{"compound": "α-CaAlF5", "space_group": "C2/c", "system": "Al on Ca's site", "method": "HSE06", "(+1/-1) defect level above the top of the valence band [eV]": 7.95, "(+1/-1) defect level below the bottom of the conduction band [eV]": 1.68}
{"compound": "orthorhombic Ag₅SbS₄", "space_group": "Cmc2₁, No. 36", "system": "(110) surface, outermost layer half a plane of Ag, subsurface half a plane of S, half a plane of S, half a plane of Ag and Ag", "method": "r2SCAN", "specific surface energy [J/m2]": 0.3}
{"compound": "orthorhombic NaCaAsO₄", "space_group": "Pnma, No. 62", "system": "(100) surface, outermost layer Ca, subsurface 2 O, from the bulk band edges", "method": "HSE06", "ionization potential [eV]": 6.1}
{"compound": "zinc orthosilicate phase II", "system": "Zn_Si defect", "method": "r²SCAN with HSE06 band edges", "remark": "further charges may be stable", "(-1/-2) defect level above the top of the valence band [eV]": 2.88, "(-1/-2) defect level below the bottom of the conduction band [eV]": 1.86}